Simulation summary

NbIr3 (100) [Pm-3m] on an Ag (100) [Fm-3m] substrate by r²SCAN+rVV10 => ideal work of separation (W_sep) 3.27 J m⁻², closest atomic contact across the interface 2.72 Å, contact potential 0.747 eV
Cs2HgO2 (001) [I4/mmm] on a MoTe2 (0001) [P6_3/mmc] substrate by r²SCAN+rVV10 => ideal work of separation (W_sep) 0.250 J m⁻², closest atomic contact across the interface 3.99 Å, interface dipole -1.63 eV
P63mc CdSe(10-10) on Fm-3m BaTe(100) by r²SCAN+rVV10 => ideal work of separation (W_sep) 0.439 J m⁻², closest atomic contact across the interface 2.85 Å, interface dipole 1.12 eV
FeGa4 in Im-3m by r²SCAN => misfit strain for the best simple symmetry-preserving match to GaAs(111) 2.2 %
Sc2Se3 (001) [Fddd]/Cu2GeS3 (010) [Cc] heterojunction by r²SCAN+rVV10 with HSE06 band edges => ΔEv (Sc2Se3 relative to Cu2GeS3) -0.164 eV, ΔEc (Sc2Se3 relative to Cu2GeS3) -0.145 eV
KF (100) [Fm-3m]/MoTe2 (0001) [P6_3/mmc] heterojunction by r²SCAN+rVV10 with HSE06 band edges => ΔEv (KF relative to MoTe2) -2.86 eV, ΔEc (KF relative to MoTe2) 4.33 eV
Ir (111) [Fm-3m] on a GaBO3 (10-14) [R-3c] substrate by r²SCAN+rVV10 (remark: this method failed a lab check: work of separation) => ideal work of separation (W_sep) 0.912 J m⁻²
F-43m GaN(110) on F-43m InAs(110) by r²SCAN+rVV10 => ideal work of separation (W_sep) 1.21 J m⁻², closest atomic contact across the interface 2.25 Å, interface dipole 0.192 eV